{"compound": "scheelite-type MoCaO4", "method": "r²SCAN", "Fröhlich coupling α of the electrons": 4.65, "binding of the electrons' large polaron [meV]": 299.7, "Fröhlich coupling α of the holes": 4.66, "binding of the holes' large polaron [meV]": 301.5, "electronic permittivity behind the polarons": 3.75, "static permittivity behind the polarons": 10.9}